Calculated properties

crystal	space group	case	method	formation energy per atom [eV atom⁻¹]
Au1 Fe1 Pd2	P4/mmm	-	r²SCAN	-0.16
As2 Ni4 Zr1	P42/mnm	-	r²SCAN+rVV10	-0.59
La1 Mn2 Si2	I4/mmm	no spin	r²SCAN	-0.26
C3 Hf2 V2	C2/m	-	r²SCAN	-0.85